compound  symmetry  system  method  remark  result
methylated amorphous SiO2 with 2.8 Si-CH3/nm² and 1.4 OH/nm² (model of SiOCH)  -  reaction O-H* + RuCpEt(CO)2 → O-RuEt(CO)2* + CpH (RuCpEt(CO)2 = dicarbonyl(cyclopentadienyl)(ethyl)ruthenium) at a full inhibitor layer of bis(dimethylamino)dimethylsilane (bound by SiMe2(NMe2)2 + H* → SiC4H12N* + C2H7N; 0.7 per nm²), lateral cell area: 1.45 nm²  r²SCAN+rVV10  not checked against measurements; one patch of a glass that a learned potential made; the slab may have a lower form  ΔE‡ relative to the separated reactants 1.14 eV; transition-state energy relative to the adsorbed state 1.80 eV; ΔE_TS, inhibited minus uninhibited surface, each at its best site 0.62 eV; E(adsorbed products) − E(separated reactants) 0.86 eV; ΔE, separated reactants → separated products 1.81 eV
polar Pca2₁ Hf0.5Zr0.5O2 containing Lu on 6.25% of cation sites together with compensating O-site vacancies on 1.56% of O sites  -  fully relaxed, single Hf15Zr15Lu2O63 SQS  LDA  not checked against measurements  calculated E_gap (counting any defect levels) 3.4 eV
a-In–Ga–Zn–O with cation ratio In:Ga:Zn = 2:1:1  -  O atom (bonded to 2 In and 1 Ga; 2.68 Å from the defect) at an O vacancy (charge 0; the missing O was bonded to 1 In, 1 Ga and 2 Zn; nearest metals In at 1.5 Å, Ga at 1.8 Å, Zn at 1.8 Å, Zn at 2.8 Å and Ga at 3.7 Å)  HSE06 on r²SCAN geometries  such values missed their lab check; a learned potential made the glass  nuclear quadrupole coupling constant C_Q of ¹⁷O 4.32 MHz
bilayer of H-MoSTe (Te-Mo-S from the bottom) on MoSe2 midway between AbA BaB and AbA CbC stacking  -  bottom-up stacking notation, uppercase anions, strained into a commensurate 1×1 cell  HSE06-D3(BJ) on r²SCAN+rVV10 geometries  not checked against measurements; sensitive to the layer spacing, which this method didn't relax  relative stacking energy (AbA BaB set to zero) 54.14 meV per unit cell
gas-phase dissociation NHtBu⁺ (rearranged) → tBu⁺ + NH  -  parent molecule: tert-butylaminyl radical  ωB97M-V//ωB97X-D3(BJ)  not checked against measurements  dissociation energy D_0 5.00 eV
a-In–Ga–Zn–O with cation ratio In:Ga:Zn = 2:2:1  -  In atom (bonded to 6 O at 2.07 to 2.57 Å), no defects, quench #1  r2SCAN  such values missed their lab check, which had only other elements; a learned potential made the glass  ¹¹⁵In NQCC (C_Q) 209 MHz; EFG asymmetry parameter η 0.48
isolated system of one neutral barium atom and one neutral thallium atom  -  different orbitals for different spins, lowest state found  scalar-relativistic r²SCAN  -  spin-squared expectation value ⟨S²⟩ at 1.5 Å 0.76; spin-squared expectation value ⟨S²⟩ at 1.6 Å 0.76; spin-squared expectation value ⟨S²⟩ at 1.8 Å 0.76; spin-squared expectation value ⟨S²⟩ at 2 Å 0.76; spin-squared expectation value ⟨S²⟩ at 2.2 Å 3.76; spin-squared expectation value ⟨S²⟩ at 2.4 Å 3.76
scandium monosilicide (ScSi)  Cmcm  (010) face, outer planes as cut: Sc/Sc/Si/Si at depths of 0.0/2.2/2.8/4.4 Å, axes: 4.0 × 9.9 × 3.7 Å  r²SCAN+rVV10//rev-vdW-DF2  not checked against measurements  electron work function 2.9 eV
SiH2(NEt2)2 adsorbed on bare W(110)  -  molecular adsorbate, areal density 0.67 nm⁻²  rev-vdW-DF2  at best metastable, as a reacted form is lower in r2SCAN+rVV10  shortest interfacial Si-W bond, adsorbate Si to substrate W 2.54 Å
amorphous HfO2 with 6.7×10¹⁴ OH/cm²  -  reaction O-H* + HfCp(NMe2)3 → O-Hf(C5H5)(NMe2)2* + HNMe2 (HfCp(NMe2)3 = (cyclopentadienyl)tris(dimethylamido)hafnium) at a full inhibitor layer of pivalic acid (bound by tBuCOOH + OH* → C5H9O2* + H2O; 3.3 per nm²), 1.19 nm² supercell, gas pressure 10 Pa  transition-state theory on optB88-vdW//r²SCAN+rVV10  not checked against measurements; a surface atom is drawn up, over an unknown barrier; an unconfirmed saddle; one patch of a glass that a learned potential made; with estimated vibrations  Arrhenius activation energy for reaction from the adsorbed state (250 °C) 2.51 eV; log10 k_fwd (k_fwd in s⁻¹, adsorbed reactant) at 250 °C -16.1; common logarithm of the rate coefficient for the reverse process (per second) at 250 °C 7.5; log10 of the reaction probability per surface collision at 250 °C -27.3
reaction Ta(N(CH3)2)5(g) + 2/3 Si3H8(g) → TaSi2(s) + 5 CH3NCH2(g) + 31/6 H2(g)  -  -  rev-vdW-DF2  this method missed its lab check, putting depositions too far uphill  electronic contribution to the reaction energy 5.12 eV; reaction free energy at 200 °C with each gas at 1 bar -1.49 eV; reaction free energy at 300 °C with each gas at 1 bar -2.66 eV; reaction free energy at 400 °C with each gas at 1 bar -3.84 eV
amorphous In-Ga-Zn oxide (In:Ga:Zn = 1:1:4)  -  O atom (bonded to 2 Ga and 1 Zn; to 1 Ga and 2 Zn without the defect; 2.17 Å from the defect) at an O vacancy holding two H (charge 0; as two H on metals; the missing O was bonded to 2 Ga and 1 Zn; nearest metals Zn at 1.9 Å, Ga at 1.9 Å, Ga at 2.1 Å, Ga at 3.0 Å and Ga at 3.1 Å)  r2SCAN  such values missed their lab check; a learned potential made the glass; includes a lasting rearrangement of the glass  nuclear quadrupole coupling constant C_Q of ¹⁷O 4.76 MHz; EFG asymmetry parameter η 0.42
thermal ALD of Ni2Si on Ni-terminated δ-Ni2Si(100) (axes b < a < c) from Ni(tmeda)Cl2, then SiH2I2  -  doses: 10 Pa for 2 s then 100 Pa for 10 s, with 5 s purges, tmeda: tetramethylethylenediamine  a mean-field microkinetic model on optB88-vdW//rev-vdW-DF2 (worse than guessing on published processes)  this model missed its lab check; growth from the precursor alone may be false; the model has no sink for the precursor's carbon, so any that stays limits growth; some by-products' volatility is assumed; saturation is unsure, as dense layers rebuild the surface; unlimited, CVD-like growth from an endless supply of gas, off the film's composition, with solid C favoured; the amount may depend on the film's assumed reach  net Ni GPC at 400 °C 45 atoms/nm²; net Si GPC at 400 °C 89 atoms/nm²
initially bare Ru(0001), after adsorbing 4.0 N per nm²  -  reaction N(g) → N(surface), 0.76 nm² cell  RPBE//r²SCAN+rVV10  r2SCAN+rVV10 missed its lab check  ΔE_r averaged over coverage from 0 to this value -5.69 eV
isolated system of one neutral chlorine atom and one neutral potassium atom  -  head-on impact, CM-frame energies, lowest electronic state obtained  scalar-relativistic ωB97M-V  not checked against measurements  turning-point distance for a collision energy of 1 eV 1.849 Å; turning-point distance for a collision energy of 3 eV 1.766 Å; turning-point distance for a collision energy of 10 eV 1.575 Å; turning-point distance for a collision energy of 30 eV 1.283 Å; turning-point distance for a collision energy of 100 eV 0.969 Å; turning-point distance for a collision energy of 300 eV 0.711 Å
SiIN(C(CH3)(NCH(CH3)2))(CH(CH3)2)(ads) on NiSi(111) with Ni/Si surface termination  -  -  rev-vdW-DF2  this method missed its lab check; the surface itself rearranges  formation energy, gas references CH4, NH3, SiH4, HI and H2 3.43 eV
Si dangling bond back-bonded to three N atoms near the interface of Si3N4 on the polar faces of Al0.25Ga0.75N  -  5.1 Å into the amorphous Si3N4 from interface 2, the N face, (000-1), of Al0.25Ga0.75N against Si3N4, total charge 0, reaction: Si-H + HF → Si-F + H2  r²SCAN + harmonic transition-state theory  one path at one site in one model; only H's modes are counted; no tunnelling; not checked against measurements  forward H/D kinetic isotope effect at 125 °C 2.9; forward H/D kinetic isotope effect at 400 °C 2.0; hydrogen/deuterium rate ratio of the back reaction at 125 °C 2.7; hydrogen/deuterium rate ratio of the back reaction at 400 °C 2.2
EtNH2 adsorbed on bare Si(100), with buckled dimers (p(2×2))  -  coverage 0.85 per nm², intact  r²SCAN+rVV10  -  surface preparation energy (distortion to the adsorption geometry) 0.20 eV; distortion energy of the adsorbate, E_dist,ads 0.04 eV; interaction energy between the distorted adsorbate and distorted surface -2.25 eV; nonlocal dispersion component of E_ads -0.24 eV
Al3Ni2  P-3m1  point defect F(i)  PBEsol  not checked against measurements  formation energy relative to the most stable F site in the extreme Ni-rich limit, where a native defect has zero formation energy 0.49 eV; formation energy relative to the most stable F site in the extreme Al-rich limit, where a native defect has zero formation energy 1.41 eV; ΔE_f relative to the most stable F site (midpoint chemical potentials) 0.95 eV
polar dissociation of an isolated AlBr2 molecule to AlBr⁺ and Br⁻ by electron impact  -  -  r²SCAN-D4//ωB97X-D3(BJ)  not checked against measurements  E_th (thermochemical, 0 K) 8.19 eV
a-In–Ga–Zn–O with cation ratio In:Ga:Zn = 4:2:3  -  O atom (bonded to 1 In, 1 Ga and 1 Zn; 3.55 Å from the defect) at an O vacancy holding two H (charge +2; as one H on metal and a hydroxyl; the missing O was bonded to 1 In, 1 Ga and 2 Zn; nearest metals Ga at 1.8 Å, Zn at 2.1 Å, In at 2.5 Å, Zn at 2.9 Å and Zn at 3.5 Å)  HSE06 on r²SCAN geometries  such values missed their lab check; a learned potential made the glass; the sign means little, as η is near 1  nuclear quadrupole coupling constant C_Q of ¹⁷O 3.11 MHz
tetragonal (P42/nmc) Hf0.5Zr0.5O2 with Al on 6.25% of the cation sites and compensating vacancies on 1.56% of the O sites  -  clamped to the polar phase's (111) plane at +1% biaxial strain, in its own lowest orientation, one quasi-random Hf15Zr15Al2O63 cell  r²SCAN+rVV10  the tetragonal cell is distorted, and is tetragonal only on average  effective CN of Al 4.2; average bond length l_av of Al 1.846 Å; effective CN of Hf 6.1; average bond length l_av of Hf 2.107 Å; effective CN of Zr 6.6; average bond length l_av of Zr 2.151 Å
amorphous Si3N4 with 4.3 NH2 and 4.3 NH per nm²  -  reaction N-H* + AlMe2(OiPr) → N-AlMe(OiPr)* + CH4 (AlMe2(OiPr) = isopropoxodimethylaluminium), 1.16 nm² cell  ωB97M-V//r²SCAN+rVV10  r2SCAN+rVV10 missed its lab check on barriers; its edge-sharing tetrahedra may be unusually reactive; one patch of a glass that a learned potential made; the slab has a lower form  transition-state energy relative to the adsorbed state 1.47 eV; ΔE‡ relative to the separated reactants -0.53 eV
Al5W  P6322  (10-11) face, outer planes as cut: Al/W/Al/W at depths of 0.0/0.3/0.6/0.9 Å  rev-vdW-DF2  not checked against measurements  surface energy σ (at mid-range chemical potentials) 2.5 J m-2; surface energy σ (Al-poor limit) 2.5 J m-2; surface energy σ (Al-rich limit) 2.6 J m-2
amorphous InGaZnO4 of low density (5.24 g/cm³)  -  O atom (bonded to 2 In and 2 Zn; 2.71 Å from the defect) at an O vacancy (charge 0; the missing O was bonded to 1 In, 1 Ga and 1 Zn; nearest metals Ga at 1.5 Å, Zn at 1.7 Å, In at 2.3 Å, Zn at 3.0 Å and Zn at 3.2 Å)  LAK on r²SCAN geometries  such values missed their lab check; a learned potential made the glass; the structure isn't a minimum in HSE06  nuclear quadrupole coupling constant C_Q of ¹⁷O -1.95 MHz
gas-phase dissociative ionization e⁻ + MoCl3(PMe3) → MoCl2(PMe3) + Cl⁺ + 2 e⁻  -  -  r²SCAN-D4//ωB97X-D3(BJ)  not checked against measurements; a ground state's spin is unsure  E_th (thermochemical, 0 K) 16.79 eV
tBuNH2 adsorbed on TiN(111), with a full layer of NH in the places of the next N  -  coverage 1.08 per nm², intact  vdW-DF2  not checked against measurements; an idealized termination  adsorbate binding energy E_b (more negative = stronger binding) -0.39 eV
amorphous In-Ga-Zn oxide (In:Ga:Zn = 1:1:2)  -  O atom (bonded to 2 In and 2 Zn; 3.66 Å from the defect) at interstitial H (charge +1; as a hydroxyl; nearest metals In at 2.5 Å, Zn at 2.5 Å, In at 2.7 Å, In at 2.7 Å and Zn at 2.7 Å)  r2SCAN  not checked against measurements; a learned potential made the glass; without the cell's charged background, about 0.2 eV higher per unit of positive charge; with the core hole its sign may differ  O 1s binding energy shift without final-state effects, relative to the O average in the defect-free film -0.54 eV; initial-state chemical shift of the O 1s XPS binding energy from the same atom's defect-free value 0.13 eV
bare (110) face of RuO2  -  reaction H2 → H* + H*, 1.18 nm² supercell, gas pressure 10 Pa  transition-state theory on rev-vdW-DF2//r²SCAN+rVV10  r2SCAN+rVV10 missed its lab check on barriers; its electronic state is in doubt; r2SCAN+rVV10's magnetism here may be an artefact  Arrhenius activation energy for reaction from the adsorbed state (250 °C) 0.28 eV; log10 k_fwd (k_fwd in s⁻¹, adsorbed reactant) at 250 °C 9.7; common logarithm of the rate coefficient for the reverse process (per second) at 250 °C 6.3; log10 of the forward turnover frequency in s⁻¹ at 250 °C, neglecting the reverse reaction 3.5
amorphous Al2O3 with 7.2×10¹⁴ OH/cm²  -  reaction O-H* + AlMe2(OiPr) → O-AlMe(OiPr)* + CH4 (AlMe2(OiPr) = isopropoxodimethylaluminium) at a full inhibitor layer of acetylacetone (enol) (bound by Hacac + OH* → C5H7O2* + H2O; 3.6 per nm²), 1.11 nm² supercell, gas pressure 10 Pa  transition-state theory on rev-vdW-DF2//r²SCAN+rVV10  not checked against measurements; one patch of a glass that a learned potential made; the slab has a lower form; with estimated vibrations  base-10 logarithm of the per-site net rate in s⁻¹ at 150 °C, assuming no competing reactions -6.7; base-10 logarithm of the per-site net rate in s⁻¹ at 250 °C, assuming no competing reactions -6.2; base-10 logarithm of the per-site net rate in s⁻¹ at 350 °C, assuming no competing reactions -5.9
the reaction SiI2N(CH3)2* → N(CH3)2* + SiI2* on Si-terminated TiSi(210) (axes b < c < a)  -  -  harmonic transition-state theory on r²SCAN+rVV10//rev-vdW-DF2  the same calculation in rev-vdW-DF2 missed its lab check on barriers; a bond is so stretched that an adsorbate may be little more than its pieces; the barrier may be too low, as DFT didn't follow the whole path  log10 of the reverse rate coefficient in s⁻¹ per surface site at 300 °C, for unit coverages of the reacting species 1.7
nonpolar orthorhombic Pbcn polymorph of HfO2 in which La occupies 3.12% and Gd occupies 3.12% of the metal sites while vacancies on 1.56% of the O sites maintain electroneutrality  -  fully relaxed, single Hf30LaGdO63 SQS  PBEsol  not checked against measurements; 4f levels left out  calculated E_gap (counting any defect levels) 3.6 eV